DFT results

formula	space group	functional	result
Ba3PtAu	Cmmm	DFT-r2SCAN	5p-projected electron count per Ba site in the occupied bands 6.0; EF-referenced center of mass of the occupied Ba 5p partial DOS -14.26 eV; 5d-projected electron count per Pt site in the occupied bands 9.5; EF-referenced center of mass of the occupied Pt 5d partial DOS -3.03 eV; 5d-projected electron count per Au site in the occupied bands 9.9; EF-referenced center of mass of the occupied Au 5d partial DOS -4.42 eV
EuCuSn2	Cmcm	DFT-r2SCAN	5d-projected electron count per Eu site in the occupied bands 1.7; EF-referenced center of mass of the occupied Eu 5d partial DOS -2.90 eV; 4f-projected electron count per Eu site in the occupied bands 6.9; EF-referenced center of mass of the occupied Eu 4f partial DOS -0.34 eV; 3d-projected electron count per Cu site in the occupied bands 9.7; EF-referenced center of mass of the occupied Cu 3d partial DOS -3.45 eV
Ba2Mg4Zn3In	P-4m2	DFT-r2SCAN	5p-projected electron count per In site in the occupied bands 3.6; EF-referenced center of mass of the occupied In 5p partial DOS -1.58 eV
C4H10N14O3	P-1	r²SCAN+rVV10	2p-projected electron count per C site in the occupied bands 2.2; VBM-referenced center of mass of the occupied C 2p partial DOS -5.94 eV; 1s-projected electron count per H site in the occupied bands 0.4; VBM-referenced center of mass of the occupied H 1s partial DOS -7.34 eV; 2p-projected electron count per O site in the occupied bands 4.2; VBM-referenced center of mass of the occupied O 2p partial DOS -3.82 eV
BiSb3Te6	Cm	r²SCAN+rVV10	6s-projected electron count per Bi site in the occupied bands 2.0; VBM-referenced center of mass of the occupied Bi 6s partial DOS -11.17 eV; 6p-projected electron count per Bi site in the occupied bands 2.6; 5s-projected electron count per Sb site in the occupied bands 1.9; VBM-referenced center of mass of the occupied Sb 5s partial DOS -9.11 eV; 5p-projected electron count per Sb site in the occupied bands 2.7
Ca4Ir8As7	P21/m	DFT-r2SCAN	5d-projected electron count per Ir site in the occupied bands 8.0; EF-referenced center of mass of the occupied Ir 5d partial DOS -3.18 eV; 4s-projected electron count per As site in the occupied bands 1.6; EF-referenced center of mass of the occupied As 4s partial DOS -12.41 eV; 4p-projected electron count per As site in the occupied bands 3.7; EF-referenced center of mass of the occupied As 4p partial DOS -4.85 eV
Ti2Co3Si	P63/mmc	DFT-r2SCAN	3d-projected electron count per Ti site in the occupied bands 2.9; EF-referenced center of mass of the occupied Ti 3d partial DOS -2.17 eV; 3d-projected electron count per Co site in the occupied bands 7.9; EF-referenced center of mass of the occupied Co 3d partial DOS -2.07 eV; 3p-projected electron count per Si site in the occupied bands 3.2; EF-referenced center of mass of the occupied Si 3p partial DOS -4.27 eV
Sr3Ca7Pd4	C2/m	DFT-r2SCAN	4d-projected electron count per Pd site in the occupied bands 9.7; EF-referenced center of mass of the occupied Pd 4d partial DOS -2.80 eV
BaCuZnGa2	I-4m2	DFT-r2SCAN	4s-projected electron count per Ga site in the occupied bands 1.5; EF-referenced center of mass of the occupied Ga 4s partial DOS -6.08 eV; 4p-projected electron count per Ga site in the occupied bands 2.9; EF-referenced center of mass of the occupied Ga 4p partial DOS -2.19 eV
Ti2Co5GaB2	P4/mbm	DFT-r2SCAN	4p-projected electron count per Ga site in the occupied bands 2.6; EF-referenced center of mass of the occupied Ga 4p partial DOS -4.03 eV; 2p-projected electron count per B site in the occupied bands 2.7; EF-referenced center of mass of the occupied B 2p partial DOS -4.69 eV
C2H6ClCuSe	P21/c	r²SCAN+rVV10	3p-projected electron count per Cl site in the occupied bands 5.7; VBM-referenced center of mass of the occupied Cl 3p partial DOS -3.43 eV
AgZnIrF6	P-31c	DFT-r2SCAN	4d-projected electron count per Ag site in the occupied bands 9.9; VBM-referenced center of mass of the occupied Ag 4d partial DOS -1.40 eV; 3d-projected electron count per Zn site in the occupied bands 10; VBM-referenced center of mass of the occupied Zn 3d partial DOS -5.42 eV; 5d-projected electron count per Ir site in the occupied bands 7.0; VBM-referenced center of mass of the occupied Ir 5d partial DOS -1.83 eV
GaSbF6	C2/m	DFT-r2SCAN	5p-projected electron count per Sb site in the occupied bands 0.9; VBM-referenced center of mass of the occupied Sb 5p partial DOS -5.40 eV; 2p-projected electron count per F site in the occupied bands 5.6; VBM-referenced center of mass of the occupied F 2p partial DOS -3.84 eV
CsNa3U4Mo2O20	P-1	DFT-r2SCAN	4d-projected electron count per Mo site in the occupied bands 3.4; VBM-referenced center of mass of the occupied Mo 4d partial DOS -4.65 eV; 2p-projected electron count per O site in the occupied bands 4.6; VBM-referenced center of mass of the occupied O 2p partial DOS -2.60 eV
Mg2Co3MnS8	R-3m	DFT-r2SCAN	3d-projected electron count per Co site in the occupied bands 7.6; EF-referenced center of mass of the occupied Co 3d partial DOS -2.53 eV; 3d-projected electron count per Mn site in the occupied bands 5.2; EF-referenced center of mass of the occupied Mn 3d partial DOS -3.80 eV; 3p-projected electron count per S site in the occupied bands 4.8; EF-referenced center of mass of the occupied S 3p partial DOS -4.18 eV
Cu9Al2Ge	P4/mmm	DFT-r2SCAN	4p-projected electron count per Ge site in the occupied bands 3.4; EF-referenced center of mass of the occupied Ge 4p partial DOS -4.28 eV